cubic CdTe, point defect Ru_Cd, net spin moment: 1 μB for charge +1, 2 μB for charge 0, metastable defect configuration for charge 0 by r²SCAN (remark: such energies were too low in their lab check) → vertical photoluminescence energy for electron capture at charge +1 0.43 eV, vertical excitation energy from the defect level to the CBM, initial charge state 0 0.89 eV, vertical emission energy for recombination of a valence band hole with the defect in charge state 0 0.29 eV, vertical optical transition energy for hole ionization at q = +1 0.74 eV
the aqueous cleavage of the Nb-O bond of NbO(OH)2-ONbO(OH)2 (a cluster model of Nb2O5) by acid hydrolysis with H3O⁺, 3 further explicit waters, etchant at 1 mol/L, hydrolysis by ωB97M-V/SMD//B3LYP-D4 (remark: this method missed its lab check; the metal has fewer neighbors than in many solids, so may react far more easily than its film; the metal may hold too few waters; ωB97M-V's barriers on metals are below measured ones; forms with a further bridge, which can be much lower, were left out) → gas-phase ΔEel part of the activation Gibbs energy at 25 °C -25.6 kJ mol⁻¹, continuum solvation contribution to the Gibbs energy of activation at 25 °C 65.6 kJ mol⁻¹, ΔZPE‡ at 25 °C -10.1 kJ mol⁻¹, thermal enthalpy term ΔH‡_therm of the Gibbs energy of activation at 25 °C -0.9 kJ mol⁻¹, entropic component of the activation free energy (−TΔS, 25 °C) 0.9 kJ mol⁻¹
clean rutile SnO2(110) surface, etch step *OH + *OH → *O + H2O(g) (H2O forming from OH and a neighbouring OH; once the site has reacted with 2 HBr), supercell cross-section 1.29 nm² by transition-state theory on HSE06-D3(BJ)//r²SCAN+rVV10 (remark: not checked against measurements; sensitive to the slab's thickness; the initial surface may have a lower form; the products lie above the transition state) → lg(k/s⁻¹) for surmounting the energy barrier at 25 °C -24.6, lg(k/s⁻¹) for surmounting the energy barrier at 250 °C -8.2, lg(k/s⁻¹) for surmounting the energy barrier at 600 °C 0.5
amorphous In-Zn oxide (In:Zn = 1:1), In atom (bonded to 6 O; 3.71 Å from the defect) at interstitial H (charge -1; as H on metal; nearest metals Zn at 1.7 Å, In at 1.9 Å, Zn at 2.9 Å, Zn at 3.3 Å and Zn at 3.4 Å) by LAK on r²SCAN geometries (remark: such values missed their lab check, which had only other elements; a learned potential made the glass; usually not the lowest form at this charge; includes a lasting rearrangement of the glass) → QCC C_Q for In-115 71 MHz
excess Mo atom in non-crystalline Ta3N5, EF halfway between the valence and conduction band edges by DD-PBE0 on r²SCAN geometries (remark: not checked against measurements; a learned potential made the glass) → thermodynamically stable charge state 6 e
Si(111) surface terminated by one H per top-layer Si, after replacement of 7.8 per nm² of the H by F, one impact of a neutral 50 eV Ar atom, at normal incidence onto a 0 K slab, aimed 0.1 Å from the highest Si, flight line 0.10 Å from F (1.6 Å above the top) and 0.10 Å from Si (at the top), depth below the top host atom, heights above it negative by r²SCAN molecular dynamics (remark: one trajectory, not a mean) → E_kin of the projectile at 0.8 fs 50.00 eV, E_kin of the projectile at 5 fs 49.85 eV, E_kin of the projectile at 9.2 fs 47.83 eV, E_kin of the projectile at 13.5 fs 34.90 eV, E_kin of the projectile at 17.2 fs 15.98 eV, E_kin of the projectile at 20.7 fs 5.04 eV
bare (0001) β-Si3N4, surface Si atom (bonded to 3 N, and to O of the adsorbate; 0.3 Å below the adsorbate-free surface's top heavy atom) beside reacted Mo(CO)6 (split into C5MoO5 (on N and Si) and CO (on N and Si)), areal coverage of 0.67 per square nanometer by HSE06 ΔSCF on r²SCAN+rVV10 geometries (remark: its lab check passed, but had no case like this; the surface is metastable, as it has a lower form; other products may be lower) → binding energy Eb of the silicon 2p3/2 level with respect to the vacuum level of the surface without adsorbates (calibrated to one measured line) 107.09 eV, Si 2p3/2 binding energy shift relative to the substrate peak 0.27 eV
a-In–Ga–Zn–O with cation ratio In:Ga:Zn = 1:1:2, O atom (bonded to 1 In and 2 Zn; 3.53 Å from the defect) at an O vacancy (charge 0; the missing O was bonded to 2 In, 1 Ga and 1 Zn; nearest metals Ga at 1.6 Å, In at 1.9 Å, Zn at 2.3 Å, In at 2.7 Å and Ga at 3.0 Å) by r²SCAN (remark: such values missed their lab check; a learned potential made the glass; includes a lasting rearrangement of the glass) → ¹⁷O quadrupolar coupling constant C_Q 4.33 MHz, asymmetry ηQ of the quadrupole coupling tensor 0.34